{"compound": "KLuGeSe3", "space_group": "P21/m", "method": "r2SCAN+rVV10", "potassium electric field gradient (Vzz) [×10²¹ V/m²]": -1.21, "quadrupole asymmetry parameter for potassium": 0.19, "K quadrupolar coupling magnitude [MHz]": 1.77, "highest NQR transition frequency for K [MHz]": 0.891, "lutetium electric field gradient (Vzz) [×10²¹ V/m²]": -0.98, "quadrupole asymmetry parameter for lutetium": 0.63}
{"compound": "Ba6Ga2O", "space_group": "P21/c", "method": "DFT-r2SCAN", "gallium electric field gradient (Vzz) [×10²¹ V/m²]": 2.77, "quadrupole asymmetry parameter for gallium": 0.52, "Ga quadrupolar coupling magnitude [MHz]": 11.5, "highest NQR transition frequency for Ga [MHz]": 5.98, "oxygen electric field gradient (Vzz) [×10²¹ V/m²]": -0.39, "quadrupole asymmetry parameter for oxygen": 0.48}